Formula & Symmetry & Functional & Cell volume per atom [Å^3/atom] \\
\hline
Co2ZrSi2 & I4/mmm, tetragonal & HISS & 13 \\